Calculations on C (Fd-3m) (shear plane (111), shear direction [11-2], constant isotropic confining pressure 8 GPa, all other stresses relaxed, stress and strain zeroed after pressurization) with r²SCAN yield a bond length d of the most stretched C–C pair at a shear strain of 33.2% of 1.682 angstrom and a bond length d of the most stretched C–C pair at a shear strain of 34.1% of 1.711 angstrom.